DFT results

Within HSE06, Ir2ZnAl [P4/mmm] (remark: doubtful) is found to have a mean Fermi velocity of 11.50 10⁵ m/s. scandium tin telluride (ScSnTe) [P4/nmm, #129] ((001) in-plane biaxial strain of +1%) was studied in LDA, where its lowest optical phonon at the zone centre (negative if imaginary) equals 43.87 cm⁻¹. Within PBEsol, CuGaS2 (copper thiogallate) [P63/mmc, #194] is found to have an energy of formation of -0.39 eV per atom. Within PET-OMAD-S (machine-learned potential), La3GeS2 [P-3m1] is found to have an energy of formation of -1.65 eV per atom.